DFT results

Q: What does PBEsol give for KAlSi [P63/mmc]?
A: The B0 is 34 GPa.

Task: estimate the GFN1-xTB (tight binding) result for Al₃Ga₂PAs₄ [Imm2, no. 44].
Answer: average volume per atom 22 Å³ per atom

Task: estimate the PBEsol result for Y₂AuCuGe₂ [P3m1, no. 156].
Answer: softest optical mode frequency at q = 0 (negative if unstable) 82.36 1/cm

Q: What does DSH give for AgZn₂AlS₄ [I4̄2m, no. 121]?
A: The theoretical min. direct gap is 3.729 eV.